Simulation summary

Calculations on Li₄CaP₂ (space group R3̄m, No. 166) with DFT (r2SCAN) yield a calculated band gap Eg of 1.47 eV.

Calculations on Cd₂ZnS₃ (space group Imm2, No. 44) with evGW0 yield a calculated band gap Eg of 2.78 eV.